Q: What does ωB97M-V//ωB97X-D3(BJ) give for gaseous V(NHMe)4⁻ (triplet, anion of: tetrakis(methylamido)vanadium) (remark: the singlet is spin-contaminated, so the true gap is probably about twice this)?
A: The electronic energy of the singlet relative to the triplet is 0.44 eV.